Calculated properties

formula, symmetry, functional, result
Sr2Pd4GeBi3, "P-4m2, No. 115", r2SCAN meta-GGA, imaginary part of the dielectric constant due to interband transitions at 3 eV 7.3; imaginary part of the dielectric constant due to interband transitions at 5 eV 6.8
PaRb2O4, "I4/mmm, No. 139", r2SCAN meta-GGA, imaginary part of the dielectric constant due to interband transitions at 3 eV 1.9; imaginary part of the dielectric constant due to interband transitions at 5 eV 1.7
CuPd6Fe, "P4/mmm, No. 123", r2SCAN meta-GGA, imaginary part of the dielectric constant due to interband transitions at 3 eV 11; imaginary part of the dielectric constant due to interband transitions at 5 eV 5.2
Ga2RhY8, "C2/m, No. 12", r2SCAN meta-GGA, imaginary part of the dielectric constant due to interband transitions at 3 eV 11; imaginary part of the dielectric constant due to interband transitions at 5 eV 5.5
PtRhP, "F-43m, No. 216", r2SCAN meta-GGA, imaginary part of the dielectric constant due to interband transitions at 3 eV 9.6; imaginary part of the dielectric constant due to interband transitions at 5 eV 12
RhMo3V4, "Pmmm, No. 47", r2SCAN meta-GGA, imaginary part of the dielectric constant due to interband transitions at 3 eV 24; imaginary part of the dielectric constant due to interband transitions at 5 eV 13
Rh3LaGeB, "Cmcm, No. 63", r2SCAN meta-GGA, imaginary part of the dielectric constant due to interband transitions at 0.5 eV 17; imaginary part of the dielectric constant due to interband transitions at 0.75 eV 28; imaginary part of the dielectric constant due to interband transitions at 1 eV 26; imaginary part of the dielectric constant due to interband transitions at 1.25 eV 25; imaginary part of the dielectric constant due to interband transitions at 1.5 eV 26; imaginary part of the dielectric constant due to interband transitions at 2 eV 19
Al10Ru2Ca, "Cmcm, No. 63", r2SCAN meta-GGA, imaginary part of the dielectric constant due to interband transitions at 3 eV 20; imaginary part of the dielectric constant due to interband transitions at 5 eV 10
Sn3GaHf5, "P6_3/mcm, No. 193", r2SCAN meta-GGA, imaginary part of the dielectric constant due to interband transitions at 3 eV 15; imaginary part of the dielectric constant due to interband transitions at 5 eV 11
RhNi4Mo, "F-43m, No. 216", r2SCAN meta-GGA, imaginary part of the dielectric constant due to interband transitions at 3 eV 19; imaginary part of the dielectric constant due to interband transitions at 5 eV 5.8
CdAgMgY, "F-43m, No. 216", r2SCAN meta-GGA, imaginary part of the dielectric constant due to interband transitions at 0.5 eV 44; imaginary part of the dielectric constant due to interband transitions at 0.75 eV 42; imaginary part of the dielectric constant due to interband transitions at 1 eV 29; imaginary part of the dielectric constant due to interband transitions at 1.25 eV 23; imaginary part of the dielectric constant due to interband transitions at 1.5 eV 17; imaginary part of the dielectric constant due to interband transitions at 2 eV 6.3
MgSrSi2, "Pnma, No. 62", r2SCAN meta-GGA, imaginary part of the dielectric constant due to interband transitions at 0.5 eV 14; imaginary part of the dielectric constant due to interband transitions at 0.75 eV 16; imaginary part of the dielectric constant due to interband transitions at 1 eV 17; imaginary part of the dielectric constant due to interband transitions at 1.25 eV 15; imaginary part of the dielectric constant due to interband transitions at 1.5 eV 13; imaginary part of the dielectric constant due to interband transitions at 2 eV 13